Computed values

r2SCAN+D3(BJ) predicts that ZnBi₂S₄ (P3̄m1, #164) has a formation energy per atom of -0.4 eV per atom.
HSE gives Pd4Ni4Si3Ge (I4mm) a formation energy per atom of -0.7 eV per atom.